Calculated properties

* zinc oxide (ZnO), Ir at the Zn position (Ir_{Zn}), charge +1, spin 1, about Cs symmetry, nucleus: Zn with 4 O at 1.96 to 1.99 Å, 3.19 Å from the atom with the most spin, mean of 2 alike: PBEsol on HSE06 geometries (remark: the isotropic part lacks core polarization) isotropic ⁶⁷Zn hyperfine coupling a -1.09 MHz, axial ⁶⁷Zn hyperfine coupling b (A∥ = a + 2b) -0.49 MHz